Crystal	Space group	Theory	Remark	Result
Sn7TiO16	Immm, orthorhombic	Boltzmann equation in r²SCAN	-	κL anisotropy (max/min) at 300 K from the r²SCAN phonon BTE 1.14; lowest principal lattice thermal conductivity at 300 K from the phonon Boltzmann equation with r2SCAN force constants 21.74 W/(m K); mean phonon Γ/ω at 300 K (r2SCAN BTE) 1.01 %; isotropic average of the lattice thermal conductivity at 300 K at the r2SCAN level 23.47 W/(m K)
RuP4	P2_1/c, monoclinic	Boltzmann equation in r²SCAN	-	κL anisotropy (max/min) at 300 K from the r²SCAN phonon BTE 1.35; lowest principal lattice thermal conductivity at 300 K from the phonon Boltzmann equation with r2SCAN force constants 21.52 W/(m K); r2SCAN average phonon linewidth-to-frequency ratio at 300 K 0.3 %; isotropic average of the lattice thermal conductivity tensor at 300 K (Boltzmann transport, r2SCAN meta-GGA) 25.92 W/(m K)
SnLa2Te	C2/c, monoclinic	Boltzmann equation in r²SCAN	without scattering by electrons; metallic, and in good metals electrons carry most of the heat; the lattice part leaves out scattering by electrons, so may be too high	κL anisotropy (max/min) at 300 K from the r²SCAN phonon BTE 1.13; lowest principal lattice thermal conductivity at 300 K from the phonon Boltzmann equation with r2SCAN force constants 12.24 W/(m K); isotropic average of the lattice thermal conductivity tensor at 300 K (Boltzmann transport, r2SCAN meta-GGA) 13.15 W/(m K)
In3AgAs2Se2	P-4m2, tetragonal	Boltzmann equation in r²SCAN+rVV10	without scattering by electrons	κL anisotropy (max/min) at 300 K from the r²SCAN phonon BTE 2.71; lowest principal lattice thermal conductivity at 300 K from the phonon Boltzmann equation with r2SCAN force constants 0.77 W/(m K); isotropic average of the lattice thermal conductivity tensor at 300 K (Boltzmann transport, r2SCAN meta-GGA) 1.66 W/(m K)